HISS predicts that Nb(Ta) in orthorhombic TaPt2Ni (space group Pmmn) (substituted fraction x = 1/8) has an electronic density of states near the Fermi level (within about 0.4 eV) of 0.329 states/eV per atom.
PBEsol+DMFT predicts that monoclinic FePt2Ni (space group C2/m) has a maximum dynamically screened moment of a d shell in the paramagnetic state of 2.819 Bohr magnetons and a largest instantaneous d-shell moment m_inst of 2.982 Bohr magnetons.
PET-MAD-S 1.6 (machine-learned potential) predicts that monoclinic Zn5S3Se2 (space group C2) has a formation energy per atom of -0.96 eV per atom.
PBEsol+DMFT gives Mn(Mg) in rocksaline MgMoN2 (dopant: Mn, 12.5%) a maximum dynamically screened moment of a d shell in the paramagnetic state of 4.594 Bohr magnetons and a largest instantaneous d-shell moment m_inst of 4.640 Bohr magnetons.
HSE06 gives H(i)^× in rhombohedral SrNiH6 (space group R-3m) (32-atom supercell, referenced to the pure elements) (remark: doubtful: it includes the strain energy of another functional's geometry) an E_form of 1.51 eV.
r2SCAN+SOC gives hexagonal Hf2CSe (space group P63/mmc) (remark: doubtful: it includes the strain energy of another functional's geometry) a formation energy per atom of -1.33 eV per atom.
WC+SOC predicts that the (010) surface of SrPt2SnAs (space group P21/m) (8.9 Å film) has an electronic density of states near the Fermi level (within about 0.2 eV) of 0.527 states/eV per atom.
r²SCAN predicts that a neutral As vacancy (site 5 of 6) in Al7As6Sb (space group R3m) (42-atom cell) (remark: doubtful: the moment doesn't fit the electron count, so bands are partly filled on this k-mesh) has a net spin magnetisation per cell of 1.227 Bohr magnetons and a largest local spin magnetic moment μ_spin of 0.085 Bohr magnetons.
HSE06 predicts that O(N) (next to 1 B) in tetragonal La2YNi2B2N3 (space group I4/mmm) (substituted fraction x = 1/15) has a substitutional energy of -2.43 eV.
HSE06 gives a (100)-oriented surface of tetragonal SrCaSi4 (space group I-4m2) (t_film = 4.3 Å) a calculated band-gap energy of 0.00 eV.
LDA gives monoclinic Ca3Sn5GeP6 (space group Cm) (remark: doubtful: it includes the strain energy of another functional's geometry) an energy relative to the composition-weighted average of CaGe2P2 and CaSn2P2 in their R-3m forms of 5.552 meV/atom.
LDA gives a (010)-oriented surface of monoclinic RbK2SnSb3 (space group Cm) (t_film = 4.3 Å) an EA of 2.73 eV.
r²SCAN gives tetragonal Fe2CoPt9 (space group P4/mmm) (remark: not the ground state) a lattice parameter along the a axis of 3.884 Å and a cell parameter along the c axis of 11.65 Å.
M06-HF gives monoclinic Ga5Al2P4Sb3 (space group Cm) a calculated max. energy gap near E_F of 4.970 eV and a calculated E_LUMO − E_HOMO of 4.970 eV.
PBEsol gives Au(Fe) (next to 3 Co, 7 Fe and 4 Ge) in rhombohedral Fe4CoGe2 (space group R-3m) (substituted fraction x = 1/16) an electronic density of states near the Fermi level (within about 0.4 eV) of 0.647 states/eV per atom, a DOS spin polarization near E_F of -10.74 %, a net spin magnetisation per cell of 34.53 Bohr magnetons and a largest local spin magnetic moment μ_spin of 2.479 Bohr magnetons.
PBEsol predicts that the (010) surface of CuSnBiSe3 (space group P21/m) (8.1 Å film) has an EA of 4.43 eV.
EAM (force field) predicts that rhombohedral CoAg2Al2 (space group R3m) has a Hill-averaged shear modulus G_H of 39.54 GPa, a Young's modulus E in the Hill approximation of 106.9 GPa, an elastic modulus C11 of 197.4 GPa, an elastic modulus C12 of 100.7 GPa, an elastic modulus C13 of 82.96 GPa and an elastic modulus C33 of 164.1 GPa.
r²SCAN gives Ru(Sb) in orthorhombic In4N2PSb (space group Amm2) (substituted fraction x = 1/4) a ⟨d_NN⟩ (dopant site, 4-fold coordination) of 2.603 Å and a per-atom volume change ΔV/V_0 of -3.647 %.
rMS-RPBEl predicts that orthorhombic Fe2P (space group Pnma) (remark: doubtful: it includes the strain energy of another functional's geometry) has a formation energy per atom of -0.38 eV per atom. As measured, Fe2P (P-62m) has a formation enthalpy of -39 kcal/mol (298 K).
r²SCAN predicts that triclinic Ir4P3N5 (space group P1) (remark: doubtful) has an electron effective mass m* of 1.55 m0.
SevenNet-0 (machine-learned potential) predicts that orthorhombic VB (space group Pnma) has a Hill-averaged shear modulus G_H of 110.0 GPa, a Young's modulus E in the Hill approximation of 291.3 GPa, a ν (Hill average) of 0.324, a polycrystalline P-wave velocity of 8.684 km/s, a v_t (polycrystal) of 4.435 km/s and a Debye temperature Θ_D from the average sound velocity of 706.9 K.
PBEsol predicts that a (11-20) thin film of AgCu2 (approx. thickness: 8 Å, orientation: {211} (parent cubic basis)) has a lattice parameter along the a axis of 6.497 Å, a unit-cell edge length b of 7.951 Å, a ⟨d_NN⟩ of 2.530 Å and a vertical distance between the top and bottom atoms of 7.551 Å.
HISS predicts that a (001)-oriented surface of orthorhombic YCuS2 (space group P212121) (t_film = 18.5 Å) has a valence band maximum below the vacuum level of 6.62 eV.
PET-OMat-S (machine-learned potential) gives cubic Mn2FeSn (space group F-43m) a K_0 of 114 GPa.